When MgTeO₄ (space group P2/c, no. 13) is calculated with r2SCAN+rVV10, the magnetic moment is 0.00 μB per atom.
When SrHg (space group Pm3̄m, no. 221) is calculated with anisotropic Eliashberg theory in PBEsol, the anisotropic Eliashberg T_c is 0.0 K.